First-principles data

r2SCAN+rVV10 predicts that the reaction N-H* + Hf(OMe)4 → N-Hf(OMe)3* + MeOH (first ligand exchange) on β-Si3N4(0001) surface with 6.0 NH2/nm² and 6.0 NH/nm² (slab model with a 1.50 nm² lateral cell) (remark: this method missed its lab check on barriers) has an activation barrier (from the adsorbed state) of 0.78 eV, a transition-state energy (relative to the separated reactants) of -0.46 eV, a reverse barrier (from the adsorbed products) of 0.28 eV and an overall barrier (largest rise from any state to a later one, desorption included) of 1.37 eV. RPBE//rev-vdW-DF2 gives CH3CO adsorbed on Mo(110) (remark: the same calculation in rev-vdW-DF2 missed its lab check) a formation energy (against CH4(g), H2O(g) and H2(g)) of 1.64 eV. r²SCAN predicts that Zn solute at the Σ5(310)[001] STGB in fcc Rh (replacing rhodium 0.6 Å from the grain-boundary plane, one solute atom for every 0.91 nm²) (remark: this method missed its lab check) has a segregation energy from a substitutional site in bulk Rh (negative if bound) of -0.12 eV. transition-state theory on rev-vdW-DF2//r2SCAN+rVV10 gives tetrakis(dimethylamido)hafnium adsorbed on a full inhibitor layer of ethanol (bound by EtOH → C2H5O* + ½ H2; 6.7 per nm²), less one molecule per cell, on bare W(110) (1.48 nm² cell, gas at 10 Pa) (remark: not checked against measurements; its electronic state is in doubt; the reference layer relaxed to a lower form; with estimated vibrations) a log10 of the equilibrium fractional coverage by the intact molecule, ignoring reactions (250 °C) of -10.7. vdW-DF2 gives atomic fluorine on the bare Co(0001) surface (surface concentration 1.19E14 cm-2) a shortest bond from adsorbate F to surface Co of 2.11 Å. r2SCAN+rVV10 predicts that NH2 on unpassivated MgO(100) (molecular adsorption, coverage 0.71 nm⁻²) (remark: not checked against measurements) has an adsorption energy (negative if bound) of -0.68 eV. PBEsol on r2SCAN geometries predicts that Ti on Zr's site (3.0 Å into the monoclinic ZrO2(010) from the electrode's outer plane; nearest its centre are Ti at 0.0 Å, O at 1.9 Å and O at 1.9 Å) in a stack of monoclinic ZrO2(010) between TiN(001) electrodes with 5.5 more O per nm² (remark: atoms' shifts narrowly missed their lab check; one small model of the interface) has an initial-state Ti 2p binding-energy shift caused by the defect (one atom 3.6 Å from the defect's centre, the lower in value of 2 sorts there) of -0.17 eV and an initial-state Ti 2p binding-energy shift caused by the defect (one atom 3.6 Å from the defect's centre, the higher in value of 2 sorts there) of -0.05 eV. DD-r2SCAN gives silicon-site technetium (Tc_{Si}) in 4H-silicon carbide (Si_k site, net magnetic moment 2 μB when the charge is +1 and 1 μB when it is 0) (remark: such values missed their lab check) a relaxation energy (charge +1, from the geometry of charge 0) of 0.26 eV, a Huang Rhys factor (charge +1, from the geometry of charge 0) of 4.2, an effective phonon energy (charge +1, along the +1/0 configuration coordinate) of 50 meV, a relaxation energy (charge 0, from the geometry of charge +1) of 0.25 eV, a Huang Rhys factor (charge 0, from the geometry of charge +1) of 4.0 and an effective phonon energy (charge 0, along the +1/0 configuration coordinate) of 49 meV. one-shot HSE06 on r2SCAN+rVV10 orbitals and geometries gives a freestanding (101)-oriented ZrO2 thin film 6 cation layers thick, cut from the ferroelectric orthorhombic Pca2_1 phase (c-axis polarization, 37 Å² cell, 3 H2O added to each surface, 1 H⁺ relocated from the positively poled to the negatively poled surface) (remark: not checked against measurements; sensitive to the arrangement of H) a change in ionisation energy from the bare film (from the bulk band edge, mean of both faces) of -0.47 eV. GGA-PBEsol gives interstitial C at the (011) twin boundary in MnP-type NiSi (one solute atom per 0.66 nm²) (remark: not checked against measurements) a Rice-Wang change in the work of separation per solute atom (negative if embrittling) (solute at its most stable site on either fracture surface) of -1.05 eV. CCSD(T)//ωB97X-D3(BJ) predicts that the gas-phase ion-pair formation e⁻ + nPrOH → nPr⁺ (rearranged) + OH⁻ + e⁻ (parent molecule: 1-propanol) (remark: not checked against measurements) has a thermochemical threshold energy at 0 K of 9.47 eV. r2SCAN+rVV10 gives the etch step (*Si)3Si(CH3) + HF(g) + H2O(g) → (*Si)2SiF(CH3) + *SiH + H2O(g) (HF breaking the Si-Si back bond, with H2O as the proton's relay) on CH3-functionalized silicon (111) with a single Si-CH3 bond at each outermost atom (simulation box with 1.15 nm² in-plane area) (remark: not checked against measurements) a co-adsorption energy of both molecules before reaction (negative if bound) of -0.70 eV, a reaction energy (from the separated reactants to the separated products) of 0.08 eV, a reaction energy (from the separated reactants to the adsorbed products, before desorption) of -0.18 eV and a desorption energy of the gaseous product of 0.26 eV. r2SCAN+rVV10 on r2SCAN geometries gives cleavage through a sheet of Cu on Ag sites in the (111) plane of Ag (silver) (Fm-3m, No. 225) (Cu areal density 3.42 nm⁻², i.e. 1 per 4 in-plane primitive cells, uncharged cell, interlayer spacing 2.37 Å at the cut) (remark: not checked against measurements) a relaxed work of separation (both faces together) of 2.47 J/m². r2SCAN+rVV10//rev-vdW-DF2 predicts that C6H6 adsorbed on Si-terminated C54 TiSi2(111) with 17.6 × 10¹⁴ atoms/cm² of predeposited Si (slab area 1.82 × 10⁻¹⁴ cm² per cell) (remark: the same calculation in rev-vdW-DF2 missed its lab check on clean surfaces; the layer is metastable; the clean surface's cell may differ in width) has a change in adsorption energy from the clean surface (positive if weaker) of 0.03 eV. PBEsol ΔSCF on r2SCAN+rVV10 geometries gives an F atom (in FXe; bonded to Xe) of reacted XeF2 (split into FHOXe (with OH from the slab, with no bond to the surface) and F (on Si)) on α-cristobalite SiO2(101) with 4.9 Q³ silanols/nm² (areal coverage of 0.61 per square nanometer) (remark: its lab check passed, but had no case like this; other products may be lower) a core-level F 1s binding energy (from the vacuum level of the adsorbate-free surface, calibrated to one measured line) of 689.75 eV. r2SCAN-D4//PBE0-D3(BJ) gives the gas-phase reaction P(OMe)3 + NH3 → P(NH2)(OMe)2 + MeOH (remark: not checked against measurements) a reaction enthalpy at 298 K of 38.2 kJ/mol.